First-principles data

Co$_{3}$NiSi$_{4}$ (R3), -3% uniaxial strain along [1-100]; SevenNet-0 (machine-learned potential); E$_{strain}$: 7.001 meV per atom; applied uniaxial stress (σ > 0 for tension): -6.876 GPa
Ag2PbSbI (P3m1); DFT-LDA (remark: doubtful: the gap is so narrow that the bands may be inverted); direction-averaged hole mass m$_{h}$ (harmonic mean): 0.245 mₑ
KLiTe2 (P63/mmc), at 1.5 GPa; PW91; wavenumber of the lowest-lying optical phonon at the Brillouin zone centre (negative if imaginary): -39.39 cm⁻¹
WP (P-6m2); GGA-PBE; formation energy per atom: -0.39 eV per atom
InPd (P$\bar{3}$m1); GGA-PBEsol; density of states within about 0.2 eV of the Fermi energy: 0.426 states/eV per atom
As$_{2}$Ga$_{3}$In$_{3}$N$_{4}$ (Cm), +3% biaxial strain in the (001) plane, other dimensions held; GGA-PBEsol (remark: doubtful); E$_{strain}$: 17.82 meV per atom
AuLiTe$_{4}$ (P2/c); mBJ; theoretical minimum direct band gap: 0.864 eV
Mg$_{6}$S$_{4}$SeTe (P3m1); GGA-PBEsol; direction-averaged hole mass m$_{h}$ (harmonic mean): 0.453 mₑ; VRH shear modulus G: 15.89 GPa; polycrystalline Young's modulus (Hill): 43.17 GPa; C11: 75.15 GPa; C12: 42.80 GPa